| Crystal | Symmetry | Theory | Remark | ΔH_mix relative to FeS (P4/nmm) and CoS (P4/nmm) [meV/atom] |
|---|---|---|---|---|
| FeCo3S4 | I-42m | DFT-LDA | doubtful: the cell and its end members may not have kept one structure | -27.62 |